Simulation summary

[PBEsol on HSE06 geometries] GaN, (Fe_Ga + S_N) complex, charge +1, spin 5/2, about C3v symmetry, nucleus: S with 3 Ga at 2.26 Å and 1 Fe at 2.29 Å, part of the defect, 2.29 Å from the atom with the most spin (remark: the isotropic part lacks core polarization): isotropic ³³S hyperfine constant = 12.0 MHz, anisotropic ³³S hyperfine parameter b (A∥ = a + 2b) = 2.05 MHz
[r2SCAN] quartz (SiO2) in P3221, (P_Si + O_i) complex, net spin 1 μB at charge 0 and 0 μB at charge -1, in a metastable form at charge -1 (remark: such barriers missed their lab check, and real ones can be far lower): classical barrier to electron trapping by the defect in charge state 0, from configuration-coordinate curves = 0.70 eV, non-radiative electron-capture barrier by Marcus theory, starting from charge state 0 = 0.72 eV, Marcus hole-capture barrier, q = -1 = 0.32 eV
[harmonic transition-state theory on rev-vdW-DF2] dissociation of adsorbed BH3 into adsorbed BH2 and H on B-precovered Ru(10-15) (11.8 B atoms per nm²), 1.35 nm² cell (remark: this method missed its lab check on clean surfaces' barriers): base-10 logarithm of the forward reaction rate constant in s⁻¹ at 200 °C = 11.9, base-10 logarithm of the forward reaction rate constant in s⁻¹ at 300 °C = 12.2, base-10 logarithm of the forward reaction rate constant in s⁻¹ at 400 °C = 12.4, base-10 logarithm of the per-site reverse rate constant in s⁻¹ at 300 °C and unit coverages = 10.1, log10 of the reactive sticking probability at 300 °C = 0.0
[r2SCAN] α-Al2O3 in R-3c, Ga on Al's site next to Zr on Al's site, in its lowest form at each charge (remark: not checked against measurements): relaxation volume (charge state -1, electron reservoir at the VBM) = 22.0 Å^3, relaxation volume for q = -1, EF at the CBM = 14.1 Å^3, linear strain dependence of the formation energy under in-plane biaxial tension on (001), defect charge -1, Fermi level pinned at the valence band edge = -732 meV/%, linear coefficient of E_f(ε) for uniaxial stress in the [100] direction, ε > 0 in tension, charge state -1, εF at the VBM = -258 meV/%
[rev-vdW-DF2] pristine (110) surface of rutile TiO2, ordered monolayer of the carboxylic acid C9H18O2 (R-COOH → RCOO* + H*, R = octyl, H* on a surface anion), 5.23 molecules per nm², 2 per cell (remark: this kind of calculation missed its lab check; sensitive to the slab's thickness; such tilts were far too large; not every molecule is bonded to the surface; protons moved, so the layer isn't quite the equation's product): mean tilt angle θ of the tails relative to the surface normal = 28.5 °
[LDA] Pca2₁ Hf0.5Zr0.5O2 with Y on 12.5% and Mo on 6.25% of the cation sites, stress-free, one quasi-random Hf13Zr13Y4Mo2O64 cell: one third of the trace of the static dielectric tensor at fixed strain = 24.6, εa at fixed strain (static, long axis) = 20.7, ε22^S (static) = 27.2, ε33^S (static, polar axis c) = 25.9
[HSE06] baddeleyite-type HfO2, (S_O + Va_O) complex, on the O site with 3 Hf neighbours at a mean 2.08 Å and the O site with 3 Hf neighbours at a mean 2.08 Å, net spin 1 μB at charge -1 and 0 μB at charge -2 (remark: it has rearranged away from the named sites; one charge is never the lowest (negative U); such values missed their lab check): relaxation energy in charge state -1, from the equilibrium geometry of charge state -2 = 0.76 eV, HR factor, q = -1, starting at the q = -2 geometry = 27, energy of the effective phonon mode at charge -1, 1D configuration coordinate for the -1/-2 transition = 21 meV, relaxation energy in charge state -2, from the equilibrium geometry of charge state -1 = 0.66 eV, HR factor, q = -2, starting at the q = -1 geometry = 22, energy of the effective phonon mode at charge -2, 1D configuration coordinate for the -1/-2 transition = 20 meV
[r²SCAN molecular dynamics] H-passivated Si(110) (one H per top Si) with 3.2 per nm² of supplementary H, recoil ejection of H from the surface, kick along the outward normal to the H atom, which has 1 H-Si bond to the surface and is outermost, 1.25 nm² cell at 0 K (remark: this method missed its lab check on differences between elements' cohesive energies): Eth for recoil ejection = 4.21 eV, ratio of the recoil energy threshold to the removal energy with atoms held fixed = 1.10
[PBE0-D3(BJ)//ωB97X-D3(BJ)] exchange reaction WO2Cl2(g) + SiH2I2(g) → WO2ClI(g) + SiH2ClI(g) (remark: not checked against measurements): reaction enthalpy ΔHr (298 K) = -7.3 kJ mol⁻¹
[r2SCAN] am-Ga2O3, O atom (bonded to 3 Ga; 2.57 Å from the defect) at an O vacancy holding one H (charge +1; as H on metal; the missing O was bonded to 3 Ga; nearest metals Ga at 1.8 Å, Ga at 2.2 Å, Ga at 2.3 Å, Ga at 3.1 Å and Ga at 3.6 Å) (remark: not checked against measurements; a learned potential made the glass; without the cell's charged background, about 0.2 eV higher per unit of positive charge; with the core hole its sign may differ): initial-state O 1s core-level binding energy shift relative to the O average in the defect-free film = 0.28 eV, ΔEB(O 1s, initial state) with respect to the same site in the defect-free cell = -0.19 eV
[PBEsol] Hf0.5Zr0.5O2, tetragonal, S.G. P42/nmc, cation sites 12.5% Al and 6.25% W, stress-free, one quasi-random Hf13Zr13Al4W2O64 cell (remark: the same calculation in r2SCAN+rVV10 missed its lab check; the tetragonal cell is distorted, and is tetragonal only on average): ΔE vs. Pca2_1 = -45.2 meV per formula unit
[r2SCAN] hydrogen interstitial near the interface between orthorhombic Hf0.5Zr0.5O2(100) and amorphous Al2O3, 0.9 Å into the orthorhombic Hf0.5Zr0.5O2 from interface 2, bonded to 1 O at charge +1, bonded to 1 Al + 1 Hf + 1 Zr at charge -1 (remark: one site in one model; a metastable level in HSE06; the H stays a proton, with its electrons on the stack's own atoms; the same calculation in HSE06 missed its lab check): ε(+1/0) above the valence band of orthorhombic-phase Hf0.5Zr0.5O2 = 4.20 eV, ε(0/-1) above the valence band of orthorhombic-phase Hf0.5Zr0.5O2 = 1.53 eV
[HSE06 on r²SCAN geometries] reconstructed bare monoclinic ZrO2(001), recoil ejection of Zr from the surface, kick along the outward normal to the Zr atom, which has 5 Zr-O bonds to the surface and lies 0.92 Å below the highest atom, 1.07 nm² cell at 0 K (remark: not checked against measurements; the free atom's calculated spin isn't the real one's): energy required to fully detach neutral Zr without re-optimisation of any atomic positions = 22.53 eV
[r2SCAN] Mg_Cu at the (211) twin boundary in θ-CuAl2, 1.36 solute atoms per nm² (remark: not checked against measurements; may include another fault beside the boundary; a lower, rearranged form isn't counted): lowest segregation energy relative to the same kind of site in bulk CuAl2 (negative if bound) = -0.71 eV
[a mean-field microkinetic model on RPBE//rev-vdW-DF2 (worse than guessing on published processes)] Co(iPr-DAD)2/Al(CH3)3/H2 thermal ALD process for CoAl on Al/Co-terminated CoAl(110), doses: 10 Pa for 2 s then 100 Pa for 10 s then 100 Pa for 10 s, with 5 s purges, iPr-dad: 1,4-diisopropyl-1,4-diazabutadiene (remark: this model missed its lab check; the model has no sink for the precursor's carbon, so any that stays limits growth; no growth of CoAl; that may be false, as this functional puts deposition too far uphill): net Al loading per cycle at T = 100 °C = 0.00 atoms/nm², net Co loading per cycle at T = 100 °C = 0.00 atoms/nm²
[r²SCAN+rVV10] (100) slab of the tetragonal P42/nmc polymorph of Hf0.5Zr0.5O2 between short-circuited Rh(110) capacitor plates, 8 cation planes thick, ordered alloy, clamped to the polar phase's lattice, pseudocubic indices, fourfold axis in the plane along the polar phase's long axis, fcc Rh strained to fit the film, abrupt single-domain model, planes counted from an interface, mean of both sides (remark: not checked against measurements; the film didn't stay uniform, so its phase and any polarization are only the starting ones): avg. cation Bader charge, cation plane no. 1 = 2.53 e, avg. cation Bader charge, cation plane no. 2 = 2.67 e, avg. cation Bader charge, cation plane no. 3 = 2.67 e, avg. cation Bader charge, cation plane no. 4 = 2.67 e
[ωB97M-V/C-PCM//B3LYP-D4] rupture of the Si–N linkage upon OH⁻ attack on Si(OH)3–NHSiH3 (a molecular model of silicon nitride) in aqueous media, 6 further explicit waters, etchant at 1 mol/L, an alternative to the lowest path found, associative path (remark: this method missed its lab check; ωB97M-V's Si-N barriers are far below those from measured etch rates): Gibbs energy of activation at 25 °C taken as the largest increase from the reactants or any preceding minimum = 67.7 kJ mol⁻¹
[r2SCAN] Si on C's site near the interface of nitrided SiO2 on the polar faces of 4H-SiC, 3.8 Å into the 4H-SiC from interface 1, the Si face, (0001), of 4H-SiC against nitrided SiO2, at a site bonded to 4 Si, Fermi level at the VBM of 4H-SiC, against Si and graphite (remark: one site in one model; not checked against measurements): defect formation energy in charge state +1 = 3.88 eV, defect formation energy in charge state 0 = 3.95 eV
[PBEsol on rescaled r²SCAN geometries] OsAl in Pm-3m, free-standing 4.03 nm thick (110) film, 19 atomic layers (remark: not checked against measurements): excess energy with respect to bulk at 0 K = 0.113 eV atom⁻¹, energy relative to bulk, normalised to the nominal surface area (T = 0 K) = 2.70 J m⁻²
[HSE06 at r²SCAN's lattice] GaAs, N_i, charge 0, C2v symmetry, local vibrational mode: the 2nd highest of 3: vibrational wavenumber in the harmonic approximation using a cell with 64 sites and a single k point = 693 1/cm
[r²SCAN + T-matrix] AlN, P_N, neutral (remark: not checked against measurements): lowest resonance frequency in phonon scattering from the phase shifts, including broad resonances = 5.4 THz
[r2SCAN] Ge in Fd-3m, ordered Sb-for-Ge substitution (1 per 16 Ge sites), neutral Ge15Sb cell of symmetry R3m, in tension along [111], other stresses relaxed: ε_trans along [1-10] at ε_axial = +15% = -2.0 %, ε_trans along [1-10] at ε_axial = +17.5% = -2.1 %, ε_trans along [1-10] at ε_axial = +20% = -2.1 %, ε_trans along [1-10] at ε_axial = +22.5% = -1.8 %
[r2SCAN] amorphous Ga-Zn mixed oxide with a molar Ga-to-Zn ratio of 2:1, O atom (bonded to 2 Ga and 1 Zn; 2.79 Å from the defect) at an O vacancy (charge +2; the missing O was bonded to 2 Ga and 1 Zn; nearest metals Zn at 1.9 Å, Ga at 1.9 Å, Ga at 3.0 Å, Zn at 3.3 Å and Ga at 3.5 Å) (remark: such values missed their lab check; a learned potential made the glass): ¹⁷O NMR quadrupolar coupling parameter C_Q = 5.11 MHz, quadrupole asymmetry parameter η = 0.25
[HSE06] threefold-coordinated Ge atom bonded to two Ge and one O, close to the Al2O3/Ge(001) interface, 0.9 Å into the Ge from interface 1, the upper (001) face of Ge against Al2O3, total charge -1, reaction: Ge-H + H in a bond of the channel → bare Ge + H2 (remark: one path at one site in one model; the reactants have a lower arrangement; not checked against measurements): energy of the initial state relative to the neutral dangling bond alone, H2 in the gas and an electron at the conduction edge of Ge = 0.59 eV
[r²SCAN with a full core hole] amorphous 10:1:1 indium-gallium-zinc oxide, O atom (neighbours Ga at 1.83 Å (which has 4 O), In at 2.10 Å (5 O), In at 2.19 Å (6 O)), defect-free, quenched sample 7, 1 eV broadening, energy scale calibrated to ZnO's measured peak (remark: not checked against measurements; a learned potential made the glass): σ_peak (O K-edge absorption, 1st of 2 peaks) = 1.18 Mb, X-ray absorption cross-section σ at the 2nd of 2 O K-edge peaks = 0.81 Mb
[PBEsol on r²SCAN geometries] W substituted at the Ni position in non-crystalline Ni55W45, mean over sites (remark: the same calculation in r2SCAN missed its lab check; a learned potential made the glass; only 1 site gave a value; sites were chosen for an easy hop of the host's atom): vacancy-mechanism activation energy referenced to Ni self-diffusion, ΔEm − Eb with Eb positive for attraction = -0.19 eV
[LC-ωPBE-D3(BJ)/SMD//B3LYP-D4] aqueous-phase Si–N bond breaking by HF in silicon nitride modeled by the Si(NH2)3-NH2 cluster, 4 further explicit waters, etchant at 1 mol/L, an alternative to the lowest path found, associative path (remark: this method missed its lab check; ωB97M-V's Si-N barriers are far below those from measured etch rates): Gibbs energy of activation at 25 °C taken as the largest increase from the reactants or any preceding minimum = 27.6 kJ mol⁻¹
[TASK on r²SCAN geometries] Zn2SnO4 (P4122) doped with 3.1×10^21 cm^-3 Zr on Zn sites (12.5% substitution), periodic array of neutral dopants, site beside 4 O, at the undoped r2SCAN lattice, site symmetry 1, no spin-orbit coupling (remark: not checked against measurements; the host is distorted throughout the cell; another form is close in energy, and other methods may prefer it): center of gravity of the zirconium d level in the conduction band referenced to the valence band maximum = 6.32 eV, E_min − E_VBM for the Zr d level in the conduction band = 4.71 eV, E_max(Zr d level in CB) − Ev = 9.03 eV, fractional occupancy f of the Zr d resonance in the conduction band = 0.0 %, Zr character of the Zr d level in the conduction band = 47 %
[rev-vdW-DF2] SiH4 adsorbed on Si-terminated MnP-type RhSi(011) (axes b < a < c) precovered with 4.4 CH2CHCH2 per nm², 1.58 nm² cell: internal Si-H bond length of the adsorbate = 1.49 Å
[collision-limit rate theory on PW6B95-D3(BJ)//ωB97X-D3(BJ)] exchange reaction TaH3F2(g) + BH3(g) → TaH4F(g) + BH2F(g) (remark: not checked against measurements; no saddle was found, and the real rate may be far lower; the pair may be trapped as a complex): log10 of an upper bound on the high-pressure-limit rate coefficient in cm³ molecule⁻¹ s⁻¹ at 100 °C = -19.0, log10 of an upper bound on the high-pressure-limit rate coefficient in cm³ molecule⁻¹ s⁻¹ at 200 °C = -16.6, log10 of an upper bound on the high-pressure-limit rate coefficient in cm³ molecule⁻¹ s⁻¹ at 300 °C = -15.1, log10 of an upper bound on the high-pressure-limit rate coefficient in cm³ molecule⁻¹ s⁻¹ at 400 °C = -14.0
[LC-ωPBE-D3(BJ)/SMD//B3LYP-D4] aqueous cleavage of the Si-O bond of Si(OH)3-OSi(CH3)3 (a cluster model of a silylated oxide or low-k film) by acid hydrolysis with H3O⁺, 3 further explicit waters, etchant at 1 mol/L, associative path (remark: this method missed its lab check; the change with temperature is unreliable; probably too high, as the hydronium must stay beside the bond): log10(k_Eyring/s⁻¹) per bond at 80 °C with 1 mol/L etchant = -2.3, log10(k_Eyring/s⁻¹) per bond at 160 °C with 1 mol/L etchant = -1.5
[B3LYP-D4/C-PCM] first intermediate along the aqueous pathway in which H2O2, its O-O bond kept, cleaves the Zr-O bond of Zr(OH)F2-OZr(OH)3 (ZrO2 cluster), 3 further explicit waters, etchant at 1 mol/L, a path on which the metal first binds the new group; at this point: with the bond whole and a new group other than water on the metal: Zr–O distance to the leaving group = 1.947 Å